DFT results

PBE0-D3(BJ)//ωB97X-D3(BJ) run on Rh(C2H4)2(acac) + Si2H6 → Rh(C2H4)2(SiH3)2(acac) (gas phase, oxidative addition), acac: acetylacetonate (remark: the same calculation in ωB97M-V missed its lab check on activation energies) finished: activation enthalpy at 298 K (from separated reactants, singlet path) = 49.5 kJ/mol
r2SCAN ΔSCF on HSE06 geometries run on HfO2/SiO2 on a (001)-oriented silicon substrate, O atom (bonded to 1 Si at 1.69 Å and 2 Hf at 2.08 to 2.31 Å; 2.5 Å from the defect's centre; 0.2 Å into the amorphous SiO2 from the SiO2/HfO2 interface nearest the channel's upper face) at an O vacancy (charge 0; 2.1 Å into the amorphous SiO2 from the SiO2/HfO2 interface nearest the channel's upper face) in a stack (remark: atoms' shifts narrowly missed their lab check; one small model of the interface) finished: core-level O 1s binding-energy shift (relative to the mean line inside the amorphous SiO2 on the channel's upper face without the defect) = -0.53 eV
HSE06 ΔSCF on r2SCAN geometries run on amorphous Ga-Zn oxide (Ga:Zn = 5:1), Zn atom (neighbours O at 2.01, 2.03, 2.06, 2.15 and 2.38 Å; nearest metal Zn at 2.98 Å), defect-free, quenched sample 6 (remark: not checked against measurements; a learned potential made the glass) finished: core-level Zn 2p binding-energy shift (relative to its element's mean in the defect-free film) = 0.02 eV
PBEsol + non-self-consistent spin-orbit coupling on rescaled r2SCAN geometries run on AuAl2 [Fm-3m], free-standing 0.5 nm thick (100) film, 3 atomic layers, both faces Al-terminated, 300 K, current along [011] (remark: not checked against measurements) finished: ballistic conductance per width (Fermi level shifted by -0.2 eV) = 5.45 G₀/nm, ballistic conductance per width (Fermi level shifted by -0.1 eV) = 5.68 G₀/nm, ballistic conductance per width (Fermi level shifted by +0.1 eV) = 6.49 G₀/nm, ballistic conductance per width (Fermi level shifted by +0.2 eV) = 6.63 G₀/nm
r²SCAN run on amorphous In-Zn oxide (In:Zn = 2:1), 96 O atoms, defect-free, quenched sample 8 (remark: such values missed their lab check; a learned potential made the glass) finished: mean size of the quadrupole coupling C_Q of ¹⁷O (over all) = 2.83 MHz, mean size of the quadrupole coupling C_Q of ¹⁷O (over the 23 bonded to 3 metals) = 4.49 MHz, mean size of the quadrupole coupling C_Q of ¹⁷O (over the 73 bonded to 4 metals) = 2.31 MHz
BEEF-vdW on rev-vdW-DF2 geometries run on H-terminated Si(110) (one H per surface Si atom), ordered monolayer of the alkyne C20H38 (Si-H* + R-C≡CH → Si-CH=CHR*, R = octadecyl) (remark: not checked against measurements; a small difference, which magnifies errors) finished: reaction energy per added molecule (on going from 3.19 to 4.79 per nm², negative if favourable) = -2.4 eV
LDA run on polar o-Hf0.5Zr0.5O2 co-doped with cation-site Sc (6.25%) and anion-site H (3.12%), mechanically free, single Hf15Zr15Sc2O62H2 SQS, monodomain, long axis as 1, polarization as 3, sign of P taken from the fluorite reference (remark: not checked against measurements) finished: elastic constant C44 = 86 GPa, elastic constant C55 = 94 GPa, elastic constant C66 = 129 GPa
HSE06-D3(BJ) on r2SCAN+rVV10 geometries run on bilayer of GaSe-type GaInS2 (S-In-Ga-S from the bottom) on GaSe sliding from AbbA BaaB to AbbA CbbC stacking, stacking sequence read from the bottom up, capital letters denote anions, lattice-matched by strain (remark: not checked against measurements) finished: change in the electrostatic potential step (vacuum above minus below) = 13.7 mV, switchable 2D polarization (half the magnitude of the change in the vertical dipole per area) = 0.061 pC/m
LDA run on Ti-site co-substituted BaTiO3 perovskite (1 Zn + 2 Ta, 8-f.u. cell), stress-free monoclinic Cm phase, most stable ordering found, pseudocubic frame with a ≤ b ≤ c (remark: the same calculation in PBEsol on the r2SCAN+rVV10 structure missed its lab check) finished: optical permittivity along a = 5.74, optical permittivity along b = 5.74, optical permittivity along c = 5.70
RPBE//rev-vdW-DF2 run on H2O* → OH* + H* step on ruthenium(10-15) carrying 1.2 preadsorbed 1,3-cyclohexadiene (chd) molecules per nm², 1.69 nm² cell, chd: 1,3-cyclohexadiene (remark: not checked against measurements) finished: reaction energy (each species adsorbed separately) = -0.77 eV
PBEsol on HSE06 geometries run on 4H-SiC [P63mc], S substitutional on Si (SSi), 4H polytype, charge -1, spin 1/2, on the quasi-cubic site of Si, about Cs symmetry, nucleus: C with 1 S at 1.87 Å and 3 Si at 1.88 Å, 3.27 Å from the atom with the most spin finished: net spin on the atom (in its Voronoi cell) = 0.108 electrons
PW6B95-D3(BJ)//ωB97X-D3(BJ) run on gas-phase reaction Hf(MeCp)2(CH3)2 + cyclo[OSiH2OSiH2] → Hf(OSiH2OSiH2(cyclo[C(CH3)CHCHCHCH]))(MeCp)(CH3)2, second reactant: a molecular model of a siloxane ring of two Si; surface modeled: silica (remark: not checked against measurements; part of the path wasn't followed, so the barrier may be higher) finished: activation enthalpy at 298 K (from separated reactants, singlet path) = 79.8 kJ/mol